First-principles data

compound & system & method & remark & result \\
\hline
amorphous In-Ga-Zn oxide (In:Ga:Zn = 2:1:3) & O atom (bonded to 2 In and 2 Zn; 2.96 Å from the defect) at interstitial H (charge +1; as a hydroxyl; nearest metals Zn at 2.4 Å, Zn at 2.4 Å, In at 2.5 Å, In at 2.6 Å and In at 2.7 Å) & r2SCAN meta-GGA & not checked against measurements; a learned potential made the glass; without the cell's charged background, about 0.2 eV higher per unit of positive charge; with the core hole its sign may differ & initial-state O 1s binding energy relative to the average for oxygen in the defect-free film -0.02 eV; initial-state ΔBE(O 1s) vs. the same atom without the defect 0.04 eV \\
zircon-type ZrSiO$_4$ & O vacancy defect, total spin moment of 0 μB in the 0 charge state and 1 μB in the -1 charge state & r2SCAN meta-GGA & this method missed its lab check & (1-/0) charge transition level above the VBM 5.04 eV; (1-/0) charge transition level below the CBM 0.20 eV \\
bimolecular gas-phase insertion step SiCl$_2$ + Sn(CH$_3$)$_4$ → Sn(SiCl$_2$CH$_3$)(CH$_3$)$_3$ & - & ωB97M-V//ωB97X-D3(BJ) & this method missed its lab check on activation energies & H(TS) − H(separated reactants) at 298 K on the singlet (S = 0) surface 52.3 kJ/mol \\
the gas-phase protolysis Ga(CH3O)2F + CH3OH → Ga(CH3O)3 + HF & - & ωB97X-D3(BJ) & - & entropy change of the reaction at 298 K and 1 bar -14.9 J/(mol K); zero-point energy correction to the reaction enthalpy -6.6 kJ/mol \\
RuCl2(CO)3* → RuCl(CO)3* + Cl* on Ru(0001) already carrying 9.8 × 10¹⁴ H adatoms/cm² & 1.02 nm² of surface per periodic cell & harmonic transition-state theory on r2SCAN+rVV10//rev-vdW-DF2 & the same calculation in rev-vdW-DF2 missed its lab check on clean surfaces' barriers; may be too fast, as any rise to the separated fragments isn't counted & base-10 logarithm of the forward reaction rate constant in s⁻¹ at 200 °C 11.9; base-10 logarithm of the forward reaction rate constant in s⁻¹ at 300 °C 12.0; base-10 logarithm of the forward reaction rate constant in s⁻¹ at 400 °C 12.1; common logarithm of the reaction probability per surface collision from the gas phase at 300 °C, layer blocking not included 0.0 \\
amorphous 3:1:1 indium-gallium-zinc oxide & O atom (bonded to 4 In; 2.98 Å from the defect) at interstitial H (charge -1; as a hydroxyl; nearest metals Zn at 2.5 Å, In at 2.6 Å, In at 2.6 Å, Ga at 2.6 Å and In at 2.9 Å) & r2SCAN meta-GGA & not checked against measurements; a learned potential made the glass; metals trap two of the electrons, and in HSE06 such forms are almost never as stable as charge +1; includes a lasting rearrangement of the glass; without the cell's charged background, about 0.2 eV higher per unit of positive charge; with the core hole its sign may differ & initial-state O 1s binding energy relative to the average for oxygen in the defect-free film 0.56 eV; initial-state ΔBE(O 1s) vs. the same atom without the defect 0.05 eV \\
NiCl2(10-14) & ligand transfer Cl* + HBr → Br* + HCl, which hands Br to a top Ni atom (originally bonded to 5 Cl), 1.44 nm² cell & RPBE//r2SCAN+rVV10 & not checked against measurements; includes a rearrangement after desorption & desorption energy of the gaseous reaction product -1.19 eV \\
amorphous Ga2O3 & Ga atom (with a share of the trapped electrons; neighbours O at 1.85, 1.90 and 1.93 Å; nearest metal Ga at 2.47 Å; 3.62 Å from the defect) at interstitial H (charge -1; as a hydroxyl; nearest metals Ga at 2.4 Å, Ga at 2.4 Å, Ga at 2.6 Å, Ga at 2.6 Å and Ga at 2.6 Å) & HSE06 ΔSCF on r2SCAN geometries & not checked against measurements; a learned potential made the glass; metals trap two of the electrons; includes a lasting rearrangement of the glass; without the cell's charged background, about 0.2 eV higher per unit of positive charge & gallium 2p core-level binding energy minus its mean value in the film without defects -0.87 eV \\